Formula; Symmetry; System; Functional; Remark; Result
Al1 Br2 I1; No. 2; pressure: 2 GPa; r2SCAN+D3(BJ); -; computed smallest direct gap 4.188 eV
Ga4 Hf1 Mo2 Ti5; No. 12; under biaxial strain of +2.4% in the (001) plane, other dimensions fixed; DFT (r2SCAN); -; "mean distance to the nearest neighbour 2.745 Å; shortest distance from Hf to its first shell of neighbours 2.755 Å; longest distance from Hf to its first shell of neighbours 3.495 Å"
Al3 As4 Ga5 Sb4; No. 38; -; DFT-PBEsol; -; computed smallest direct gap 0.190 eV
Cu2 La1 S4 Y1; No. 164; -; optB88-vdW; -; volume 28 Å³/atom
Ca1 In1 S1 Se1; No. 160; fixed CaYSeS cell; HSE12s; -; lowest optical phonon at the zone centre (negative if imaginary) 87.91 cm⁻¹
Ag2 O4 Rb2 Th1; No. 12; -; SevenNet-l3i5 (machine-learned potential); -; bulk modulus 48 GPa
La2Ag2O5; C2/m; -; PET-OMAD-S (machine-learned potential); without LO-TO splitting; top optical phonon 517 cm-1
Cu1 Hg2 Sc1 Se4; No. 82; -; DFT (r2SCAN); -; volume 27 Å³/atom